| Formula | Space group | System | Method | Remark | Result |
|---|---|---|---|---|---|
| α-quartz GeO2 | P3121, #152 | Y-on-Ge substitution, charge +2, spin 3/2, about C1 symmetry | r2SCAN on HSE06 geometries | a lower, rearranged state exists; a state with opposed spins is lower; the ground state is unsure | net spin on all the Ge atoms -0.04 electrons; net spin on all the O atoms 3.05 electrons; net spin on all the Y atoms -0.02 electrons |
| zinc-blende SiGe | F-43m | Se on Si's site, an ordered alloy, charge +1, spin 1/2, about Td symmetry | DD-PBE0 on HSE06 geometries | - | net spin on all the Ge atoms 0.69 electrons; net spin on all the Se atoms 0.04 electrons; net spin on all the Si atoms 0.27 electrons |